First-principles data

[PBE] α-anhydrous cadmium sulfate (Pmn21), -1.5% equibiaxial strain in (001): lowest optical phonon at the zone centre (negative if imaginary) = 62.44 cm⁻¹
[CHGNet 0.3.0 (machine-learned potential)] Ni3GeS4O (P-6m2): lowest optical phonon at the zone centre (negative if imaginary) = 50.11 cm⁻¹
[PET-MAD-S 1.6 (machine-learned potential)] CaPb2PSb (P3m1): lowest optical phonon at the zone centre (negative if imaginary) = 35.63 cm⁻¹
[PBE] SnPbSe2 (R-3m), (10-10) plane strained biaxially by -3.6%, remaining dimensions unchanged: lowest optical phonon at the zone centre (negative if imaginary) = 41.51 cm⁻¹
[CHGNet 0.3.0 (machine-learned potential)] L10 NiFe (P4/mmm), -0.75% uniaxial strain along [001]: lowest optical phonon at the zone centre (negative if imaginary) = 121.3 cm⁻¹
[PET-OMAD-S (machine-learned potential)] InAlBi2 (R-3m): lowest optical phonon at the zone centre (negative if imaginary) = 49.69 cm⁻¹
[MACE-MPA-0 (machine-learned potential)] LiNbO2 (lithium niobite) (P63/mmc), +1% equibiaxial strain in (0001): lowest optical phonon at the zone centre (negative if imaginary) = 61.41 cm⁻¹
[PET-OMat-S (machine-learned potential)] Ag3CuPd2Sn2 (Amm2): lowest optical phonon at the zone centre (negative if imaginary) = 46.01 cm⁻¹